DFT results

HSE06 predicts that SiC (P-6m2) (-2% uniaxial strain along [1-100]) has a computed minimum direct band gap of 2.788 eV. In experiments on unstrained SiC (3C, F-43m), the smallest direct gap is 6.0 eV (298 K).